an O vacancy near the interface of orthorhombic Hf0.5Zr0.5O2(100) on amorphous SiO2, 5.7 Å into the orthorhombic Hf0.5Zr0.5O2 from interface 2, at a site bonded to 2 Hf + 1 Zr
functional: HISS
remark: one site in one model; the defect moves or rebonds away from this site; the same calculation in HSE06 missed its lab check
E(+2/0) − E_v, orthorhombic Hf0.5Zr0.5O2: 5.27 eV